Simulation summary

[rVV10] ScSbSe₃ (P2₁/m), uniaxial strain ε = +2% along [100]: strain energy per atom = 2.172 meV/atom, applied uniaxial stress (σ > 0 for tension) = 1.274 GPa
[MACE-MPA-0+D3(BJ) (machine-learned potential)] Ga4Te3Se (P3m1), +1.5% shear strain between [0001] and [11-20]: strain energy per atom = 0.282 meV/atom, shear stress component = 0.210 GPa
[r²SCAN-L] CaMg₅As₄ (P-3m1), -4.5% (10-10) biaxial strain, out-of-plane dimension fixed: strain energy per atom = 41.32 meV/atom, average in-plane stress (σ_xx + σ_yy)/2 (tensile > 0) = -7.425 GPa
[SOGGA11] B20 ruthenium monosilicide, +1% axial strain along [110] at fixed cross-section: strain energy per atom = 1.227 meV/atom, applied uniaxial stress (σ > 0 for tension) = 3.134 GPa
[Tersoff (force field)] GeSi₃ (P3m1), under biaxial strain of +1.2% in the (0001) plane: strain energy per atom = 3.783 meV/atom, average in-plane stress (σ_xx + σ_yy)/2 (tensile > 0) = 2.408 GPa
[PET-MAD-S 1.6 (machine-learned potential)] Si₂CSn (Fmm2), under biaxial strain of +1.2% in the (001) plane: strain energy per atom = 3.415 meV/atom, average in-plane stress (σ_xx + σ_yy)/2 (tensile > 0) = 2.412 GPa
[Stillinger-Weber (force field)] CdHg2ZnS4 (Cm), -1.5% uniaxial strain along [100]: strain energy per atom = 1.302 meV/atom, applied uniaxial stress (σ > 0 for tension) = -1.154 GPa
[r²SCAN+D3(BJ)] BSeCl (Amm2), uniaxial strain ε = -1% along [010]: strain energy per atom = 0.121 meV/atom, applied uniaxial stress (σ > 0 for tension) = -0.161 GPa
[MACE-MPA-0 (machine-learned potential)] Mg₃Zn₃S₂Se₄ (Cm), uniaxial strain ε = -1% along [010]: strain energy per atom = 0.453 meV/atom, applied uniaxial stress (σ > 0 for tension) = -0.602 GPa
[r²SCAN+rVV10] HfSSe (P3m1), under biaxial strain of -1.5% in the (0001) plane: strain energy per atom = 5.799 meV/atom, average in-plane stress (σ_xx + σ_yy)/2 (tensile > 0) = -2.611 GPa
[GFN1-xTB (tight binding)] 2H-tungsten(IV) selenide, under biaxial strain of +1.5% in the (0001) plane: strain energy per atom = 5.228 meV/atom, average in-plane stress (σ_xx + σ_yy)/2 (tensile > 0) = 2.893 GPa
[PBEsol] KNa₂TlBrCl₃ (Pm), +3% (001) biaxial strain, out-of-plane dimension fixed: strain energy per atom = 6.536 meV/atom, average in-plane stress (σ_xx + σ_yy)/2 (tensile > 0) = 1.193 GPa